amorphous Sb25Te75 / hybrid DFT (HSE06) (remark: a learned potential made the glass) / computed band gap Eg excluding band-tail states 1.09 eV
Se-Ge-Si glass (38 at.% Ge and 19 at.% Si, balance Se) / hybrid DFT (HSE06) (remark: a learned potential made the glass) / computed band gap Eg excluding band-tail states 1.82 eV
Te-S-Sb glass (28 at.% S and 20 at.% Sb, balance Te) / hybrid DFT (HSE06) (remark: a learned potential made the glass) / computed band gap Eg excluding band-tail states 1.26 eV
amorphous As37Si11.5Se51.5 / hybrid DFT (HSE06) (remark: a learned potential made the glass) / computed band gap Eg excluding band-tail states 2.34 eV